transition-state theory on rev-vdW-DF2//r2SCAN+rVV10 predicts that the reaction aniline → NHPh* + H* (by N-H scission, opening one of the surface's Si-O bonds) on alpha-cristobalite SiO2(101) with 4.9 surface hydroxyls per nm² present as single silanols (lateral cell area 1.63 nm², under 10 Pa of gas) (remark: this method missed its lab check on sticking probabilities; with estimated vibrations) has a log10(k/s⁻¹) from the adsorbed state at 250 °C of -6.8.
transition-state theory on HSE06-D3(BJ)//r2SCAN+rVV10 gives the reaction O-H* + HfCp2Cl2 → O-Hf(C5H5)Cl2* + CpH (HfCp2Cl2 = dichlorobis(cyclopentadienyl)hafnium) on a-Al2O3 with a surface OH coverage of 7.2 per nm² (lateral cell area 1.11 nm², under 10 Pa of gas) (remark: r2SCAN+rVV10 missed its lab check on sticking probabilities; one patch of a glass that a learned potential made; the slab has a lower form; with estimated vibrations) a log10(k/s⁻¹) from the adsorbed state at 250 °C of 3.4.
transition-state theory on rev-vdW-DF2//r2SCAN+rVV10 predicts that the reaction TiCl4 → TiCl3* + Cl* at a full inhibitor layer of butanethiol (bound by BuSH → C4H9S* + ½ H2; 5.7 per nm²), less one molecule per cell, on bare Ru(0001) (1.57 nm² cell, gas at 10 Pa) (remark: not checked against measurements; each molecule is taken to wait as the bound ion; from a constrained structure, not a true saddle; the adsorbed precursor is ionized, so this holds only at about one per cell; the inhibitors move aside, over an unknown barrier; the top may be a constrained point on the way into the layer; with estimated vibrations) has a log10(k/s⁻¹) from the adsorbed state at 250 °C of 2.2.
transition-state theory on ωB97M-V//r2SCAN+rVV10 gives the reaction Mo(CO)6 → MoC6O6(NH2)* (in which the surface's Si-N bond parts, with what it took from the surface in brackets) at a full inhibitor layer of butanal (bound by butanal → C4H8O*; 0.9 per nm²) on amorphous Si3N4, surface groups: 4.3 NH2/nm² + 4.3 NH/nm² (lateral cell area 1.16 nm², under 10 Pa of gas) (remark: not checked against measurements; from a constrained structure, not a true saddle; its edge-sharing tetrahedra may be unusually reactive; one patch of a glass that a learned potential made; the slab has a lower form; with estimated vibrations) a log10(k/s⁻¹) from the adsorbed state at 250 °C of -5.6.